Calculated properties

| Compound | Symmetry | Functional | Elastic stiffness c33 [GPa] | Elastic stiffness c44 [GPa] | Elastic stiffness c66 [GPa] |
|---|---|---|---|---|---|
| orthorhombic ZnSb | Pbca | PBE0 | 98.6 | 23.3 | 37.6 |